First-principles data

crystal  symmetry  system  functional  result
Mg5In2Sn2  C2/m  (001) surface, 12.4 Å film  PET-MAD-S 1.6 (machine-learned potential)  surface energy 0.7 J/m2
WMoCrC₃  P3m1, no. 156  -  GGA-PBEsol  incompressibility 377 GPa